| compound | case | method | remark | result |
|---|---|---|---|---|
| β-Si3N4(0001) with 6.0 NH2 and 6.0 NH per nm² | reaction N-H* + SiMe3Cl → N-SiMe2Cl* + CH4 (first ligand exchange), 1.50 nm² cell | transition-state theory on RPBE//r2SCAN+rVV10 | r2SCAN+rVV10 missed its lab check on barriers; a higher saddle may lie on the way | log10 of the reaction rate per free site in s⁻¹ from the gas at 1 Torr and 100 °C -40.8; log10 of the reaction rate per free site in s⁻¹ from the gas at 1 Torr and 200 °C -32.3; log10 of the reaction rate per free site in s⁻¹ from the gas at 1 Torr and 300 °C -26.7; log10 of the reaction rate per free site in s⁻¹ from the gas at 1 Torr and 400 °C -22.8 |
| hydroxylated (101) surface of α-cristobalite SiO2, 4.9 OH nm⁻², all single silanols | reaction O-Si(SiCl3)Cl2* + H → O-Si(SiCl3)Cl* + HCl (ligand's removal by a hydrogen atom; following O-H* + Si2Cl6 → O-Si(SiCl3)Cl2* + HCl; the grafted Si is bonded to one O of the surface; SiCl3 = trichlorosilyl), 1.63 nm² cell | transition-state theory on ωB97M-V//r2SCAN+rVV10 with a CCSD(T) cluster correction | not checked against measurements | log10 of the reaction rate per free site in s⁻¹ from the gas at 1 Torr and 100 °C -6.4; log10 of the reaction rate per free site in s⁻¹ from the gas at 1 Torr and 200 °C -3.9; log10 of the reaction rate per free site in s⁻¹ from the gas at 1 Torr and 300 °C -2.3; log10 of the reaction rate per free site in s⁻¹ from the gas at 1 Torr and 400 °C -1.1 |
| Si(111), with one Cl on each top Si atom | etch step (*Si)3SiCl + HF(g) → (*Si)3SiF + HCl(g) (HF replacing Cl), 1.15 nm² cell | transition-state theory on HSE06-D3(BJ)//r2SCAN+rVV10 with a ωB97M-V cluster correction | r2SCAN+rVV10 missed its lab check on barriers; a higher saddle may lie on the way | log10 of the reaction rate per free site in s⁻¹ from the gas phase at 1 Torr and 25 °C -21.2; log10 of the reaction rate per free site in s⁻¹ from the gas phase at 1 Torr and 250 °C -10.9; log10 of the reaction rate per free site in s⁻¹ from the gas phase at 1 Torr and 600 °C -5.3; log₁₀[k(25 °C)/s⁻¹] for reaction from the adsorbed complex -14.5 |
| otherwise H-covered Si(001) with a (2×1) reconstruction | reaction Si3H8(g) → Si2H5* + SiH3* (dissociative adsorption; Si2H5 goes to the Ge atom and SiH3 to the Si atom) at the two atoms of one dimer (bare Si and bare Ge), 2.36 nm² cell | transition-state theory on r2SCAN+rVV10 | this method missed its lab check on barriers | log10 of the reaction rate per free site in s⁻¹ from the gas at 1 Torr and 400 °C 1.3; log10 of the reaction rate per free site in s⁻¹ from the gas at 1 Torr and 600 °C 1.1; log10 of the reaction rate per free site in s⁻¹ from the gas at 1 Torr and 800 °C 1.1; log10 of the reaction rate per free site in s⁻¹ from the gas at 1 Torr and 1000 °C 1.0; lg(k/s⁻¹), adsorbed state → TS, at 400 °C 9.4; lg(k/s⁻¹), adsorbed state → TS, at 600 °C 10.1 |